Crystal; System; Method; Average Born dynamical charge of N transverse to the c axis [e]; Mean Z*_zz of N (z ∥ c) [e]
wurtzite GaN alloyed with Li and Ta at 16.7% and 16.7% of the cation sites, respectively; fully relaxed, single Ga32Li8Ta8N48 SQS; r2SCAN+rVV10; -2.67; -2.91